Simulation summary

crystal	case	method	remark	result
the reaction MoO2Cl2* + Si(CH3)3* → MoO2Cl* + SiCl(CH3)3* on Mo(110)	-	rev-vdW-DF2	this method puts whole depositions too far uphill	reaction energy (each species adsorbed separately) 1.25 eV
Ni(PF3)4* → Ni(PF3)3* + PF3* on Ni/Si-terminated NiSi(111)	-	RPBE//rev-vdW-DF2	this method puts whole depositions too far uphill	reaction energy (each species adsorbed separately) -0.45 eV
the reaction HCN* → CH* + N* on Al/Ir-terminated IrAl(110)	-	rev-vdW-DF2	not checked against measurements	reaction energy (each species adsorbed separately) 0.41 eV
α-cristobalite SiO2(101) with 4.9 single silanols per nm²	reaction O-SiI3* + H → O-SiI2* + HI (ligand's removal by a hydrogen atom; following O-H* + SiI4 → O-SiI3* + HI; the grafted Si is bonded to one O of the surface), 1.63 nm² cell	HSE06-D3(BJ)//r2SCAN+rVV10 with a ωB97M-V cluster correction	not checked against measurements	reaction energy (from the separated reactants to the separated products) -0.02 eV; reaction energy (from the separated reactants to the adsorbed products, before desorption) -0.44 eV; desorption energy of the gaseous product 0.42 eV
pristine Ru(0001)	reaction C3H7O* → C3H6 + O* + H* at a full inhibitor layer of isopropanol (bound by iPrOH → C3H7O* + ½ H2; 3.8 per nm²), 1.57 nm² cell	rev-vdW-DF2//r2SCAN+rVV10	r2SCAN+rVV10 missed its lab check on layers' densities and losses; other bonds change too; the products may lie far above their lowest places	reaction energy (to the adsorbed products) 0.04 eV
pristine Cu(111)	reaction [C4H10O3P]* + MoO2Cl2 → Cl* + [C4H10O3P]MoO2Cl* at a full inhibitor layer of butylphosphonic acid (bound by BuPO3H2 → PC4H10O3* + ½ H2; 5.4 per nm²), less one molecule per cell,, 1.48 nm² cell	rev-vdW-DF2//r2SCAN+rVV10	not checked against measurements; the reference layer relaxed to a lower form	reaction energy (from the separated reactants to the adsorbed products) -0.62 eV
hydroxylated anatase TiO2(001), with 4.7 terminal OH per nm²	reaction O-H* + O-TiCl3* → (O)2TiCl2* + HCl (later ligand exchange; following O-H* + TiCl4 → O-TiCl3* + HCl; the grafted Ti is bonded to one O and one OH of the surface), 1.28 nm² cell	r2SCAN+rVV10	not checked against measurements	reaction energy (to the separated products) 0.46 eV; reaction energy (to the adsorbed products, before desorption) 0.21 eV; desorption energy of the gaseous product 0.25 eV
dissociation of adsorbed CH3C into adsorbed CH2C and adsorbed H on the Ru/Si-terminated (110) surface of CsCl-type RuSi	-	rev-vdW-DF2	not checked against measurements	reaction energy (each species adsorbed separately) 0.04 eV
reaction CH3OH* → CH3* + OH* on Ir(111) precovered with 1.9 (EtCp) per nm²	1.61 nm² cell	r2SCAN+rVV10//rev-vdW-DF2	not checked against measurements	reaction energy (each species adsorbed separately) -0.22 eV
pristine W(110)	reaction AcOH → C2H3O2* + H* (by C-H scission; AcOH = acetic acid), 1.13 nm² cell	RPBE//r2SCAN+rVV10	not checked against measurements	reaction energy (from the separated reactants to the adsorbed products, with the surface annealed) -0.63 eV
the reaction Me-amd* + N2H4* → HMe-amd* + NH2NH* on Rh(111)	HMe-amd: N,N'-dimethylacetamidine, Me-amd: N,N'-dimethylacetamidinate	optB88-vdW//rev-vdW-DF2	not checked against measurements	reaction energy (each species adsorbed separately) -0.28 eV
Nb(110) with a terrace F coverage of 3.3 nm⁻²	etch step *NbF3 + *F → NbF4(g) (the Nb is an adatom, and takes F from the terrace), 1.23 nm² cell	rev-vdW-DF2//r2SCAN+rVV10	not checked against measurements; the initial surface has a lower form; the product is barely a minimum	reaction energy (to the adsorbed products, before desorption) 0.43 eV
reaction Ti(CH2)* → Ti* + CH2* on Si-terminated C49-TiSi2(021) (axes a < c < b)	-	rev-vdW-DF2	this method puts whole depositions too far uphill	reaction energy (each species adsorbed separately) -0.02 eV
the reaction Co(tmeda)(C2H5)Cl* → Co(tmeda)(C2H4)Cl* + H* on Al/Co-terminated CoAl(110)	tmeda: tetramethylethylenediamine	RPBE//rev-vdW-DF2	this method puts whole depositions too far uphill; the program warned about an electronic state; a pose with a barely broken bond is lower	reaction energy (each species adsorbed separately) -0.91 eV
amorphous HfO2 with 6.7 OH per nm²	reaction O-[C4H12NSi]* + Hf(NMe2)4 → O-Hf(NMe2)3* + [C4H12NSi]NMe2 (Hf(NMe2)4 = tetrakis(dimethylamido)hafnium) at a full inhibitor layer of bis(dimethylamino)dimethylsilane (bound by SiMe2(NMe2)2 + H* → SiC4H12N* + C2H7N; 1.7 per nm²), less one molecule per cell,, 1.19 nm² cell	ωB97M-V//r2SCAN+rVV10	not checked against measurements; one patch of a glass that a learned potential made; other bonds change too	reaction energy (from the separated reactants to the adsorbed products) -1.58 eV
amorphous Al2O3 with 7.2 OH/nm²	reaction O-H* + Hf(NMe2)4 → O-Hf(NMe2)3* + HNMe2 (Hf(NMe2)4 = tetrakis(dimethylamido)hafnium) at a full inhibitor layer of acetylacetone (enol) (bound by Hacac + OH* → C5H7O2* + H2O; 3.6 per nm²), less one molecule per cell,, 1.11 nm² cell	HSE06-D3(BJ)//r2SCAN+rVV10	not checked against measurements; one patch of a glass that a learned potential made; the separated products may be too high; the slab has a lower form	reaction energy (from the separated reactants to the separated products) -0.31 eV
AlN(10-10) surface with every top-layer Al capped by one NH2 and every top-layer N capped by one H	reaction N-H* + N-AlMe2* → (N)2AlMe* + CH4 (later ligand exchange; following N-H* + AlMe3 → N-AlMe2* + CH4; the grafted Al is bonded to one N and one NH2 of the surface), 0.93 nm² cell	ωB97M-V//r2SCAN+rVV10	not checked against measurements	reaction energy (to the separated products) 0.72 eV; reaction energy (to the separated products, at the best site found) 0.37 eV; reaction energy (to the adsorbed products, before desorption) 0.58 eV; desorption energy of the gaseous product 0.14 eV
H/Si(100)-(2×1) with H-Si-Si-H dimers	etch step (*Si)2(*SiH)SiI + HI(g) → (*Si)2SiI2 + *SiH2 (HI breaking the Si-Si dimer bond), 1.18 nm² cell	RPBE//r2SCAN+rVV10	not checked against measurements	reaction energy (from the separated reactants to the product) 0.72 eV
Al(CH3)3Cl(ads) → Al(CH3)3(ads) + Cl(ads) on Al3Sc(111) with mixed Al/Sc termination	-	optB88-vdW//rev-vdW-DF2	this method puts whole depositions too far uphill; an adsorbate has partly split	reaction energy (each species adsorbed separately) -0.36 eV
reaction Ta((CH3)3CN)(N(CH3)2)3* → Ta((CH3)3CN)(N(CH3)2)2* + N(CH3)2* on N-terminated ε-TaN(10-11)	-	RPBE//rev-vdW-DF2	this method puts whole depositions too far uphill	reaction energy (each species adsorbed separately) -1.86 eV